{"formula": "a free-standing (101) film of 6 cation layers cut from tetragonal (P42/nmc) HfO2", "case": "indexed on a 3.6 × 3.6 × 5.2 Å cell, bare, doped with 1 Ta for Hf and 1 N for O per 45 Å² cell, dopants in the second cation layer", "xc": "r2SCAN on r2SCAN+rVV10 geometries", "remark": "not checked against measurements; includes the doped film's leaving its phase", "solution energy (taking up monoclinic TaON and giving off monoclinic HfO2) [eV per Ta]": -0.538, "change on doping in the vacuum-level step (face near the dopants minus far face) [eV]": -2.61}